Simulation summary

At the PBEsol+DMFT level, Lu on the Y site in cubic Laves phase YCo$_{2}$ (1-in-8 replacement) shows a maximum dynamically screened moment of a d shell in the paramagnetic state of 0.412 μ_B and a maximum instantaneous local moment of a d shell of 1.510 μ_B.
At the r2SCAN+D3(BJ) level, Sb on the Se site (site 4 of 5) in Zr$_{2}$Pt$_{3}$Se$_{10}$ (P$\bar{3}$m1) (1-in-30 replacement) shows a lattice parameter along the a axis of 3.745 angstrom, a c-axis lattice parameter of 27.95 angstrom, an average distance from the impurity site to the 3 nearest atoms of 2.899 angstrom and a relative change in mean atomic volume of -0.993 %.
At the PBEsol level, the (100) surface plane of SrAu$_{2}$ZnSn (I$\bar{4}$m2) (6.6 Å thick layer) shows an E$_{vac}$ − E$_{F}$ of 3.85 eV.
At the LDA level, a neutral Si vacancy defect (next to 4 C) in disilicon carbide (I$\bar{4}$m2) (54 atoms/cell) shows a density of electronic states g(E) within roughly 0.4 eV on either side of the Fermi level of 0.177 states/eV per atom.